DFT results

HfSiO4 [I41/amd], Sb on Hf's site, charge -1, atom: Sb with 8 O at 2.24 to 2.42 Å, part of the defect; r2SCAN; Sb Bader charge q (ground state): 2.18 e
cubic indium phosphide (InP) [F-43m], Sb substituting for In at the (111) coherent twin boundary, rotational twin, charge state 0; r²SCAN (VASP); Bader charge of Sb at the site nearest the fault plane: 0.8 e; minimum Sb–P separation for the site nearest the fault plane: 2.695 angstrom; off-site shift Δr(Sb) at the site closest to the fault: 0.01 angstrom; antimony Bader net charge away from the fault (bulk-like site): 0.8 e; minimum Sb–P distance far from the fault plane: 2.698 angstrom; Sb off-site displacement (far from the fault plane): 0.01 angstrom
cubic silver (Ag) [Fm-3m], Sb_Ag at the unstable stacking fault along the 1/6[11-2] slip path on (111); r2SCAN; Bader charge of Sb at the site nearest the fault plane: 0.02 e; d_min(Sb–X) at the site nearest the fault plane, X = any neighboring atom: 2.892 angstrom; antimony Bader net charge away from the fault (bulk-like site): 0.03 e; Sb nearest-neighbour distance far from the fault plane: 2.949 angstrom; defect relaxation volume away from the fault, in the bulk-like region: 8.1 Å³
one Sb atom on free-standing monolayer 1H-TaS2 with O in place of one S of the upper face, where it lands from below; rev-vdW-DF2; net atomic charge of Sb from Bader analysis: 0.96 e; atomic moment of antimony by Hirshfeld analysis: 0.00 μ_B; net magnetic moment (spin): 0 μ_B; nearest-neighbor Sb–S distance: 2.52 angstrom; nearest-neighbor Sb–Ta distance: 3.02 angstrom
single Sb atom on freestanding monolayer 1H-MoS2 with one Mo and its six coordinating S atoms removed, at its landing site; r²SCAN+rVV10; net atomic charge of Sb from Bader analysis: -0.47 e; atomic moment of antimony by Hirshfeld analysis: 0.03 μ_B; net magnetic moment (spin): 1 μ_B; nearest-neighbor Sb–Mo distance: 2.96 angstrom
GaAs [F-43m], Sb on As's site at the antiphase boundary on (110), after sliding sideways from the ideal structure, charge 0; r²SCAN (VASP); Bader charge of Sb at the site nearest the fault plane: -0.1 e; minimum Sb–As separation for the site nearest the fault plane: 2.603 angstrom; off-site shift Δr(Sb) at the site closest to the fault: 0.02 angstrom; antimony Bader net charge away from the fault (bulk-like site): -0.4 e; minimum Sb–Ga distance far from the fault plane: 2.587 angstrom; Sb off-site displacement (far from the fault plane): 0.00 angstrom
cubic molybdenum (Mo) [Im-3m], Sb_Mo at the unstable stacking fault along the 1/2[11-1] slip path on (112); r2SCAN; Bader charge of Sb at the site nearest the fault plane: -0.50 e; d_min(Sb–X) at the site nearest the fault plane, X = any neighboring atom: 2.756 angstrom; antimony Bader net charge away from the fault (bulk-like site): -0.51 e; Sb nearest-neighbour distance far from the fault plane: 2.794 angstrom; defect relaxation volume away from the fault, in the bulk-like region: 3.8 Å³
orthorhombic disilicon dinitride oxide (Si2N2O) [Cmc2_1], substitutional Sb impurity at the Si site, charge -1, atom: Sb with 1 O at 2.07 Å and 3 N at 2.07 to 2.17 Å, part of the defect; r2SCAN; Sb Bader charge q (ground state): 1.80 e
extra antimony atom in CH2-bridged organosilicate glass (SiCOH) with a CH2 bridge fraction of 0.25, defect charge 0, energetically preferred site of each cell, arithmetic mean over cells; r2SCAN (remark: the glass is a bond-switching model); net atomic charge of Sb from Bader analysis: 0.73 e; net magnetic moment (spin): 1 μ_B